Simulation summary

crystal & space group & functional & lattice thermal conductivity κa at 300 K from r2SCAN BTE calculations [W/mK] & lattice contribution to the thermal conductivity along b at 300 K (Boltzmann transport, r2SCAN meta-GGA) [W/mK] & c-axis phonon thermal conductivity κph at T = 300 K (Boltzmann transport equation, r²SCAN meta-GGA) [W/mK] & r2SCAN BTE mean free path Λ50 at 50% thermal conductivity accumulation at 300 K [nm] & isotopically pure average lattice thermal conductivity at 300 K (r2SCAN, BTE) [W/mK] & 4-phonon to total scattering rate ratio for heat-carrying modes (phonon BTE, r2SCAN, 300 K) [%] \\
\hline
AgMg2GaTe4 & No. 121 & DFT-r2SCAN & 2.72 & 2.72 & 2.70 & 95.3 & 2.75 & 23.1 \\